formula, system, functional, remark, result
amorphous Al2O3 on an amorphous SiO2 substrate, Al atom (bonded to 1 H at 1.65 Å and 3 O at 1.71 to 1.74 Å; bonded to the added H; 2.3 Å into the amorphous Al2O3 from the interface) at an O vacancy with added 2 H (charge +2; 3.0 Å into the amorphous Al2O3 from the interface) in a stack, r2SCAN ΔSCF on HSE06 geometries, atoms' shifts narrowly missed their lab check; one small model of the interface; the frozen core made Al's shifts 12% off in test molecules, core-level shift (CLS) of Al 2p from its mean binding energy inside the pristine (defect-free) amorphous Al2O3 0.47 eV
monoclinic HfO2(001) between Ti3AlC(001) electrodes, Al atom (bonded to 1 O at 1.86 Å and 6 Ti at 2.73 to 3.18 Å; 2.8 Å from the defect's centre; in the electrode's outer plane) at Si on Ti's site (in the electrode's outer plane) in a stack, r2SCAN ΔSCF, atoms' shifts narrowly missed their lab check; one small model of the interface; atoms move off their sites; the stack's own moments are left out; the frozen core made Al's shifts 12% off in test molecules, Al 2p core-level shift (CLS) referenced to the mean binding energy within the electrode in the absence of the defect 0.97 eV